[SOGGA11] Cu3 Ge4 Na2 O12 (P-1, #2) (remark: not the ground state; doubtful: the moment doesn't fit the electron count, so bands are partly filled on this k-mesh): largest local magnetic moment (spin contribution) = 0.566 Bohr magnetons
[HSE06] Ca3 Fe2 O9 Ru1 (P-3m1, #164): calculated band-gap energy = 0.0 eV
[r²SCAN] Al6 Cu2 Ru1(0001) surface (P-3m1, #164), 10.2 Å film: D(E) averaged from about 0.2 eV below to about 0.2 eV above E_F = 0.430 states/eV per atom
[vdW-DF3-opt1] permingeatite (Cu3SbSe4): D(E) averaged from about 0.4 eV below to about 0.4 eV above E_F = 0.380 states/eV per atom